DFT results

Formula, Symmetry, Functional, Formation energy [eV/atom]
LaAuZnP2, "P3m1, #156", r2SCAN, -0.9
GaBi, P-1, r²SCAN+rVV10, 0.2
KCuMn2Br8, P-3, r²SCAN+U+rVV10, -1.0
Zr3TaNi2, "Fmm2, #42", r2SCAN, -0.3
TlPuH2Br8, P-1, r²SCAN+rVV10, -0.9
Ca4LaZn5, P4/mmm, r2SCAN, -0.2
CaPd4P3, "P4/mmm, #123", r2SCAN, -0.7
HfTa4W, "C2/m, #12", r2SCAN, 0.0
VNi3Zn2, "P4/mmm, #123", r2SCAN, -0.2
YNb2Si2, "I4/mmm, #139", r2SCAN, -0.7
C8H4Cl2N2S2, "P-1, #2", r²SCAN+rVV10, 0.1
NiCr2Ti3(PO4)6, "P1, #1", r²SCAN+U, -2.6
MgPd6Al, "P4/mmm, #123", r2SCAN, -0.5
Hf2TiSe4, "C2/m, #12", r2SCAN, -1.4
Sr5In2As, "I4/mcm, #140", r2SCAN, -0.6
RbInBiH, R3m, r²SCAN+rVV10, -0.3
Pr2Cu2Cd, "C2/m, #12", r2SCAN, -0.3
LaMnPdGe2, I-4m2, r2SCAN, -0.8
LiLaMg2Ge2, "P-3m1, #164", r2SCAN, -0.6
Rb2BaCdBi2, "Pmc21, #26", r²SCAN+rVV10, -0.7
NiCu2Al3, "P4/mmm, #123", r2SCAN, -0.4
La2Ni4AlP3, "P-4m2, #115", r2SCAN, -1.0
Ba3AuIn3Ge2, "P-62m, #189", r2SCAN, -0.6
Ba2Ag2Ga3, "C2/m, #12", r2SCAN, -0.3